Computed values

[HSE06-D3(BJ)//r2SCAN+rVV10] α-quartz SiO₂(0001) slab at a geminal hydroxyl coverage of 9.7 OH/nm², etch step (*O)SiF3 + H(g) → *O• + SiHF3(g) (H• breaking the last Si-O back bond, from the Si side; once the site has reacted with 1 HF), simulation cell of 1.44 nm² (remark: not checked against measurements): adsorption energy before reaction (negative if bound) = -0.01 eV, reaction energy (from the separated reactants to the separated products) = 2.08 eV, reaction energy (from the separated reactants to the adsorbed products, before desorption) = 1.68 eV, desorption energy of the gaseous product = 0.40 eV